First-principles data

Q: What does PBEsol give for L10 FeNi in P4/mmm (remark: doubtful: the cell and its end members may not have kept one structure)?
A: The energy of mixing from Fe and Ni in the Fm-3m structure is -107.5 meV/atom.

Q: What does rev-vdW-DF2 give for awaruite (FeNi₃) (remark: doubtful: it includes the strain energy of another functional's geometry)?
A: The energy of mixing from Fe and Ni in the Fm-3m structure is -97.17 meV/atom.